Calculated properties

| Formula | System | Method | Remark | Initial-state O 1s core-level shift (CLS, binding-energy scale) from pristine bulk for one atom in the shell 2.9 Å from the defect center, higher in value of the shell's 2 site classes [eV] | Initial-state ΔBE(O 1s) vs. defect-free crystal (single atom at r = 3.2 Å from defect center) [eV] | Initial-state ΔBE(O 1s) vs. defect-free crystal (single atom at r = 3.8 Å from defect center) [eV] | Initial-state contribution to the O 1s XPS binding-energy shift from the pristine crystal, averaged over 2 atoms 3.9 Å from the defect centre [eV] | Initial-state ΔBE(O 1s) vs. defect-free crystal (single atom at r = 4.0 Å from defect center) [eV] | Initial-state ΔBE(O 1s) vs. defect-free crystal (single atom at r = 4.2 Å from defect center) [eV] |
|---|---|---|---|---|---|---|---|---|---|
| baddeleyite (ZrO2) | Hf_Zr-Nb_Zr pair, charge state +1 | DFT (r2SCAN) | such values missed their lab check | 0.48 | 0.10 | 0.82 | 0.10 | 0.34 | 0.25 |